{"formula": "bare Ru(10-10)", "case": "ordered monolayer of the carboxylic acid C9H18O2 (R-COOH → RCOO* + ½ H2, R = octyl), 4.36 molecules per nm², 1 per cell", "xc": "r2SCAN+rVV10 on rev-vdW-DF2 geometries", "remark": "this kind of calculation missed its lab check; such changes were mostly too negative", "work function shift ΔΦ on coating [eV]": -1.37}
{"formula": "gas-phase conversion of WF6 to WBrF5 via protonolysis by HBr with release of HF", "xc": "CCSD(T)//ωB97X-D3(BJ)", "remark": "the same calculation in ωB97M-V missed its lab check on transition metals' reaction enthalpies", "298 K reaction enthalpy [kJ/mol]": 40.5}
{"formula": "gas-phase dissociative ionization e⁻ + RhCp(PH3) → Rh(PH3) + Cp⁺ + 2 e⁻", "xc": "CCSD(T)//ωB97X-D3(BJ)", "remark": "not checked against measurements; a ground state's spin is unsure", "0 K thermochemical threshold energy [eV]": 11.51}
{"formula": "α-In2Se3-type Al2S2Se QL, atomic order S-Al-Se-Al-S (bottom first)", "case": "relaxation started from the polar configuration with the tetrahedral metal site below the octahedral one", "xc": "r2SCAN", "remark": "not checked against measurements; another form is lower than the polar one", "lattice constant a [Å]": 3.621, "thickness t between the top and bottom planes of atoms [Å]": 5.98, "height of the middle anion above the metals' mean [Å]": 0.331, "P_2D (out of plane, positive upward) [pC/m]": -19.12, "change in electrostatic potential from the vacuum below to the vacuum above [V]": -2.159}